DFT results

HN(CH3)2 adsorbate on Ru(10-11) | rev-vdW-DF2 | shortest interfacial N–Ru bond, adsorbate N to surface Ru: 2.21 angstrom | internal C-N bond length of the adsorbate: 1.48 angstrom